According to r²SCAN, Ca2CdTeO6 (P21/c) has an elastic constant C46 of -1.6 GPa.